Simulation summary

* FeTeS (P21/c), +1% uniaxial strain along [010]: DFT (PBE) maximum first-shell bond length around tellurium 2.744 angstrom, strain averaged over the two transverse directions -0.142 %